{"compound": "ML PtSe₂ atop polar ML CuBiP₂Se₆", "system": "commensurate √3×√3 on 1×1 cells, rotated by 30°, strain applied to the polar layer, as its dipole turns from pointing away from PtSe₂ to pointing at it", "method": "HSE06 on r2SCAN+rVV10 geometries", "remark": "not checked against measurements", "shift in mean atomic-site electrostatic potential of PtSe₂ with respect to that of the polar layer [V]": 0.230}
{"compound": "monoclinic ZrO2", "space_group": "P21/c", "system": "Ca on Zr's site, charge -1, spin 1/2, about C1 symmetry, nucleus: Zr with 7 O at 2.05 to 2.26 Å, 4.77 Å from the atom with the most spin", "method": "PBEsol on HSE06 geometries", "remark": "this charge is never the stable one", "e²qQ/h (⁹¹Zr) [MHz]": -25.8, "site spin magnetisation (Voronoi-cell integration) [electrons]": 0.001}
{"compound": "indium gallium oxide (amorphous, 1 In per 2 Ga)", "system": "O atom (neighbours Ga at 1.75 Å (which has 3 O), In at 2.15 Å (5 O), In at 2.26 Å (7 O); 2.79 Å from the defect) at an O vacancy (charge +2; the missing O was bonded to 2 Ga; nearest metals Ga at 2.2 Å, Ga at 2.7 Å, Ga at 2.9 Å, In at 3.4 Å and In at 3.5 Å)", "method": "HSE06 on r2SCAN geometries", "remark": "such values missed their lab check; a learned potential made the glass", "¹⁷O QCC (C_Q) [MHz]": 7.00, "ηQ": 0.56}
{"compound": "surface reaction HCOOH(ads) → COOH(ads) + H(ads) on Ir(111) precovered with 1.2 ethylcyclopentadienyl groups per nm²", "system": "surface cell area 1.61 nm²", "method": "harmonic transition-state theory on rev-vdW-DF2", "remark": "this method missed its lab check on clean surfaces' barriers", "base-10 logarithm of the forward reaction rate constant in s⁻¹ at 200 °C": 6.0, "base-10 logarithm of the forward reaction rate constant in s⁻¹ at 300 °C": 7.0, "base-10 logarithm of the forward reaction rate constant in s⁻¹ at 400 °C": 7.7, "log10 of the site-normalized backward rate constant in s⁻¹ at unit coverages, 300 °C": 0.6}
{"compound": "Al–O bond scission in Al(OH)₂(H₂O)-OAl(OH)₂(H₂O), a molecular model of Al₂O₃, via acidic hydrolysis with H₃O⁺ in water", "system": "with 3 extra water molecules treated explicitly, 1 mol L⁻¹ etchant, via hydrolysis", "method": "DLPNO-CCSD(T)/CBS//B3LYP-D4 plus ωB97M-V/SMD solvation", "remark": "this method missed its lab check; includes the metal's uptake of water; the metal may hold too few waters; forms with a further bridge, which can be much lower, were left out", "ΔG(separated reactants → product complex) at 25 °C [kJ/mol]": -24.4}
{"compound": "gallium zinc oxide (amorphous, 1 Ga per 1 Zn)", "system": "Zn atom (neighbours O at 1.90, 1.92 and 1.93 Å; nearest metal Ga at 3.20 Å; 2.56 Å from the defect) at an O vacancy holding one H (charge 0; as H on metal; the missing O was bonded to 2 Ga and 2 Zn; nearest metals Zn at 1.8 Å, Ga at 2.1 Å, Zn at 2.6 Å, Ga at 2.8 Å and Zn at 3.1 Å)", "method": "HSE06 on r2SCAN geometries", "remark": "a learned potential made the glass; it may ionize in a larger cell; this form is never the stable one in HSE06", "spin-up minus spin-down s-electron count in the atomic PAW sphere [electrons]": 0.019, "p-projected spin density integrated over the atomic PAW sphere [electrons]": 0.007, "nd↑ − nd↓ in the atom's PAW sphere [electrons]": 0.000}
{"compound": "cubic Al", "space_group": "Fm-3m, no. 225", "system": "vacancy-mediated Hf diffusion, substitutional on the Al site, paired with V_Al", "method": "RPBE on r2SCAN geometries", "remark": "the same calculation in r2SCAN missed its lab check on differences between solutes", "Ea for diffusion, equilibrium cv [eV]": 1.78, "activation energy of diffusion at a fixed vacancy concentration [eV]": 1.23}
{"compound": "amorphous In-Ga-Zn oxide (In:Ga:Zn = 2:1:3)", "system": "Zn atom (bonded to 4 O; 3.46 Å from the defect) at an O vacancy holding one H (charge +1; as H on metal; the missing O was bonded to 2 In and 2 Zn; nearest metals Zn at 1.8 Å, In at 2.0 Å, In at 2.5 Å, Zn at 2.7 Å and In at 3.5 Å)", "method": "DFT-r2SCAN", "remark": "not checked against measurements; a learned potential made the glass; without the cell's charged background, about 0.2 eV higher per unit of positive charge; with the core hole its sign may differ", "Zn 1s binding energy shift without final-state effects, relative to the Zn average in the defect-free film [eV]": -0.20, "initial-state zinc 1s core-electron binding energy minus that of the same atom without the defect [eV]": -0.01}
{"compound": "aqueous conversion of [Ce(H3SiO4)(OH)(H2O)6]²⁺ (square antiprismatic, singlet, ligand bound by 1 O, protonated at O ×3) to [Ce(H3SiO4)(OH)(H2O)5]²⁺ (capped trigonal prismatic, singlet, ligand bound by 1 O, protonated at O ×3)", "system": "balanced by liquid water; ligand, in any protonation state: silicate", "method": "ωB97M-V/SMD//B3LYP-D4 with no outer waters", "remark": "not checked against measurements", "standard Gibbs energy change (ΔG°, 25 °C) [kJ/mol]": 4.1}
{"compound": "cubic Mo", "space_group": "Im-3m, no. 229", "system": "freestanding 4.91-nm-thick (110)-oriented thin film, 22-atomic-layer-thick film", "method": "DFT-r2SCAN", "geometry-optimised interlayer separation (layers 1 and 2 from the top) [Å]": 2.123, "geometry-optimised interlayer separation (layers 2 and 3 from the top) [Å]": 2.242, "geometry-optimised interlayer separation (layers 3 and 4 from the top) [Å]": 2.230}
{"compound": "pristine Ru(0001)", "system": "band of the C-H stretch of CH3 bonded to N (the 4th highest in wavenumber of 4 such; one mode per cell) at the reacting site after the step Ti(NMe2)4 → Ti(NMe2)3* + NMe2*, cell area 1.0 nm²", "method": "r2SCAN+rVV10", "remark": "not checked against measurements; the product may have lower forms", "surface-normal component of the infrared intensity per cell [km/mol]": 0.8}
{"compound": "4H-SiC", "space_group": "P63mc", "system": "S on C's site next to S on C's site, 4H polytype, charge +1, Cs symmetry, atom: the defect's S, with 4 Si as neighbours", "method": "HSE06 at r2SCAN's lattice", "Einstein wavenumber ν̃_E in the stiffest direction with the remaining atoms held fixed [cm⁻¹]": 418}
{"compound": "GaN", "system": "Zn incorporated on the Ga sublattice paired with Zn incorporated on the Ga sublattice (Zn_{Ga}–Zn_{Ga}), ground-state structure at each charge state q", "method": "DFT-r2SCAN", "remark": "the pair may not be bound; not checked against measurements", "ΔV_rel (q = -2, EF = EV) [Å3]": 3.9, "relaxation volume of the defect with charge -2, electron chemical potential at the CBM [Å3]": -7.5, "change in formation energy per unit tensile biaxial strain in the (001) plane for charge state -2 with the Fermi level at the valence band maximum [meV/%]": -18, "minimum ∂E_form/∂ε over orientations, uniaxial tension along [100] with lateral relaxation, charge state -2, Fermi level at Ev [meV/%]": -7, "upper limit over orientations of the formation energy vs. tensile strain slope, uniaxial stress along [100], charge -2, Fermi energy at the valence band edge [meV/%]": -5}
{"compound": "stibnite Sb2S3", "space_group": "Pnma", "system": "interstitial Au", "method": "r2SCAN+rVV10 with HSE06 band edges", "remark": "a lower state may be missing", "no-phonon line energy for hole trapping by the defect in charge state -1 [eV]": 1.01, "dFC (hole capture, initial charge state -1) [eV]": 0.41, "FWHM at 300 K of the luminescence from hole capture by a centre of charge -1 [eV]": 0.35}
{"compound": "non-crystalline In–Ga–Zn oxide with [In]:[Ga]:[Zn] = 2:1:1", "system": "O atom (neighbours Ga at 1.86 Å (which has 5 O), Ga at 1.88 Å (5 O), Zn at 2.10 Å (4 O), In at 2.14 Å (6 O)), defect-free, melt-quenched sample 8, broadened by 1 eV, energy scale aligned to the experimental peak of ZnO", "method": "r2SCAN with a full core hole", "remark": "such values missed their lab check; a learned potential made the glass", "O K-edge absorption threshold (taken at a cross-section of 0.25 Mb) [eV]": 533.05, "O K-edge XAS intensity-weighted average energy (IWAE, 528–548 eV) [eV]": 538.89, "energy position of peak 1 of 2 in the O K-edge X-ray absorption near-edge structure [eV]": 534.9, "E_peak (O K-edge XAS, 2nd of 2 peaks) [eV]": 537.7}
{"compound": "surface-bound atomic sulfur on palladium (100)", "system": "S at 1.6 at./nm², strongest binding site", "method": "rev-vdW-DF2", "maximum relaxation distance of any host atom [Å]": 0.08, "energy penalty for host lattice deformation [eV]": 0.08}
{"compound": "cleavage of Si₃H₈* into SiH₃SiH₂SiH₂* + H* on a CoSi₂(111) slab terminated by Si and pre-covered by 1.3 diisopropylacetamidinate per nm²", "system": "1.49 nm² cell, iPr-amd: N,N'-diisopropylacetamidinate", "method": "rev-vdW-DF2", "remark": "not checked against measurements", "ΔrE for separately adsorbed species [eV]": -0.96}
{"compound": "cyclo[C(CH₃)CH₂CH₂CH₂CH₂]* → cyclo[C(CH₃)CH₂CH₂CH₂CH]* + H* on Rh(100)", "method": "optB88-vdW//rev-vdW-DF2", "remark": "not checked against measurements", "ΔrE for separately adsorbed species [eV]": -0.46}
{"compound": "niobium in place of an ruthenium atom in amorphous Ru₃₇Ta₃₇N₂₆", "system": "average over sites", "method": "RPBE on r2SCAN geometries", "remark": "not checked against measurements; a learned potential made the glass; only 1 site gave a value; sites were chosen for an easy hop of the host's atom", "binding energy of the solute–V_Ru pair at neighbouring sites (positive = bound) [eV]": 0.00}
{"compound": "dissociation of adsorbed CoCl₂ into adsorbed CoCl and Cl on Co/Si-terminated CoSi(100) with 5.1 preadsorbed I atoms per nm²", "system": "surface cell area 1.17 nm²", "method": "harmonic transition-state theory on RPBE//rev-vdW-DF2", "remark": "the layer rearranges into a higher form than its reference, and a lower one may exist; the search may have missed a lower arrangement of the layer", "base-10 logarithm of the forward reaction rate constant in s⁻¹ at 200 °C": 4.9, "base-10 logarithm of the forward reaction rate constant in s⁻¹ at 300 °C": 6.2, "base-10 logarithm of the forward reaction rate constant in s⁻¹ at 400 °C": 7.1, "log10 of the site-normalized backward rate constant in s⁻¹ at unit coverages, 300 °C": 7.9, "log10 of the reactive sticking coefficient at 300 °C, neglecting site blocking by the layer": -10.2}
{"compound": "trigonal Nb₂N", "space_group": "P-31m, no. 162", "system": "vacancy-mediated Na diffusion, substitutional on the Nb site, paired with a Nb vacancy, chemical potentials limited by the elemental phases or spontaneous vacancy formation, competing compounds neglected", "method": "PBEsol on r2SCAN geometries", "remark": "the same calculation in r2SCAN missed its lab check; diffusion in real samples may be far faster", "Nb-rich activation energy for diffusion via equilibrium vacancies [eV]": 6.49, "N-rich activation energy for diffusion via equilibrium vacancies [eV]": 4.88}
{"compound": "the gas-phase ligand exchange PtCl2(CO)2 + Ga(CH3)3 → Pt(CH3)Cl(CO)2 + Ga(CH3)2Cl", "method": "ωB97M-V//ωB97X-D3(BJ)", "remark": "not checked against measurements", "heat of reaction ΔH at 298 K [kJ/mol]": -87.6, "ΔGr at 1 bar and 100 °C [kJ/mol]": -91.2, "ΔGr at 1 bar and 200 °C [kJ/mol]": -92.2, "ΔGr at 1 bar and 300 °C [kJ/mol]": -93.2, "ΔGr at 1 bar and 400 °C [kJ/mol]": -94.2}
{"compound": "reactant complex of the gas-phase ligand exchange Ti(N(CH3)2)3Cp + AlCl3 → Ti(N(CH3)2)2CpCl + Al(N(CH3)2)Cl2", "system": "multiplicity = 1", "method": "PBE0-D3(BJ)//ωB97X-D3(BJ)", "remark": "not checked against measurements", "H_rel (298 K, separated reactants as zero) [kJ/mol]": -175.6}
{"compound": "hydroxylated α-Al₂O₃(0001) with a bridging OH density of 15.3 nm⁻²", "system": "those unreacted O-H bonds that were held in place (14 per cell) around the step Ru(dmbd)(CO)3 → Ru(dmbd)(CO)2* + CO (dmbd = 2,3-dimethylbutadiene), cell area 1.4 nm²", "method": "finite-field PBEsol", "remark": "not checked against measurements; each bond is taken as a local mode", "combined infrared band strength of their stretches prior to the step, for polarisation normal to the surface [km/mol]": 72}